Computed values

We ran GGA-PBE on hcp Li [P63/mmc] (+2% uniaxial strain along [11-20], other dimensions held) (remark: without LO-TO splitting) and found that its highest-frequency Γ mode without LO–TO splitting is 296 cm-1.

We ran GGA-PBE on Cs2HF [No. 166] (uniaxial strain ε = -1.2% along [0001]) (remark: without LO-TO splitting) and found that its highest-frequency Γ mode without LO–TO splitting is 594 cm-1.

When rock-salt tantalum monocarbide [No. 225] is calculated with DFT-LDA (remark: doubtful; without LO-TO splitting), the highest-frequency Γ mode without LO–TO splitting is 569 cm-1.

We ran PET-OMat-S (machine-learned potential) on PbSiGe2 [No. 8] (remark: without LO-TO splitting) and found that its highest-frequency Γ mode without LO–TO splitting is 411 cm-1.